Computed values

Compound & Theory & Remark & Result \\
\hline
HoTl(110)/TiSi(001) interface & r2SCAN+rVV10 & - & work of separation (WoS) 2.11 J/m²; shortest film–substrate distance 2.73 Å; contact potential difference -0.150 eV \\
Pt(100)/Fe$_3$Al$_2$Si$_4$(001) interface, fit 3 & r2SCAN+rVV10 & - & work of separation (WoS) 5.44 J/m²; shortest film–substrate distance 2.22 Å; contact potential difference 1.21 eV \\
I4/m Nb21S8(110) on Pnnm Pd2B(101) & r2SCAN+rVV10 & - & work of separation (WoS) 3.96 J/m²; shortest film–substrate distance 2.22 Å; contact potential difference -1.49 eV \\
cubic LiH(100) with a rhombohedral RbLaS₂(101̄4) overlayer & r2SCAN+rVV10 & - & work of separation (WoS) 0.382 J/m²; shortest film–substrate distance 2.47 Å; dipole-induced potential shift at the interface -0.269 eV \\
TaRu(101)/Bi$_2$OS$_2$(001) interface & r2SCAN+rVV10 & this method failed a lab check: work of separation & work of separation (WoS) 2.67 J/m² \\
NdGa$_2$(0001)/TiSi(001) interface & r2SCAN+rVV10 & - & work of separation (WoS) 2.21 J/m²; shortest film–substrate distance 2.50 Å; contact potential difference 0.350 eV \\
ZnSiN$_2$(010)/cubic HfO$_2$(110) interface & r2SCAN+rVV10 & - & work of separation (WoS) 2.17 J/m²; shortest film–substrate distance 1.61 Å; dipole-induced potential shift at the interface 2.41 eV \\
ThN(100)/ZrGe(010) interface & r2SCAN+rVV10 & - & work of separation (WoS) 2.12 J/m²; shortest film–substrate distance 2.64 Å; contact potential difference -0.765 eV \\
BaTiSi$_3$O$_9$(0001)/K$_2$O(111) interface & r2SCAN+rVV10 & - & work of separation (WoS) 0.857 J/m²; shortest film–substrate distance 1.59 Å; dipole-induced potential shift at the interface 2.18 eV \\
P-4m2 Si3Ge(210) [diamond structure (310)] on P42/mnm MgH2(101) & r2SCAN+rVV10 & - & work of separation (WoS) 1.33 J/m²; shortest film–substrate distance 1.52 Å; dipole-induced potential shift at the interface 1.20 eV \\
InP(111)B/rhombohedral Al$_2$O$_3$(0001) interface & r2SCAN+rVV10 & - & work of separation (WoS) 1.20 J/m²; shortest film–substrate distance 2.10 Å; dipole-induced potential shift at the interface -0.195 eV \\
LaRh(010)/BiS$_2$(10$\bar{1}$) interface & r2SCAN+rVV10 & this method failed a lab check: work of separation & work of separation (WoS) 2.78 J/m² \\